| Formula | Symmetry | Method | Result |
|---|---|---|---|
| TmCu4Al8 | I4/mmm, no. 139 | r2SCAN | copper electric field gradient (Vzz) -2.12 ×10²¹ V/m²; Cu quadrupolar asymmetry parameter ηQ 0.56; Cu NQCC (absolute value) 11.3 MHz; highest Cu NQR frequency 5.92 MHz |
| TlV(SO4)2 | R-3, no. 148 | r2SCAN+U | DOS effective mass md* of the conduction band 5.5 m_e; electron effective density of states (Nc) at 300 K 3.2e+20 per cm³; separation between the lowest conduction band and the next one of the same spin 1.96 eV; energy of the opposite-spin conduction band minimum above the CBM 1.30 eV; effective hole mass 6.2 m_e; effective hole mass for density of states calculations 8.2 m_e |
| Rb6CaI8 | R-3, no. 148 | r2SCAN+rVV10 | ab-plane effective electron mass 0.38 m_e; electron effective mass along c 0.35 m_e |
| Cu2IrGa | P4/mmm, no. 123 | r2SCAN | volume-normalised absorption cross-section of a small spherical particle in water over 400–700 nm 17 μm²/μm³; volume-normalised absorption cross-section of a small spherical particle in water over 700–1350 nm 4.6 μm²/μm³ |
| Ti6BiN | R-3m, no. 166 | r2SCAN | volume-normalised absorption cross-section of a small spherical particle in water over 400–700 nm 15 μm²/μm³; volume-normalised absorption cross-section of a small spherical particle in water over 700–1350 nm 4.1 μm²/μm³ |
| AlB2-type MnB2 | - | r2SCAN | ħω_p (intraband, unscreened) 2.70 eV; solar absorptivity of the opaque material 46 %; visible transmittance T_vis at a film thickness of 10 nm 30 %; width of the hyperbolic region 0.00 eV; mean interband ε″ (800–2500 nm) 39 |
| Rb3Fe2I8 | P1, no. 1 | r2SCAN+U+rVV10 | splitting between the top valence band and the next same-spin band 0.10 eV |
| SnF4 | Cmmm, no. 65 | r2SCAN+rVV10 | me* 0.54 m_e |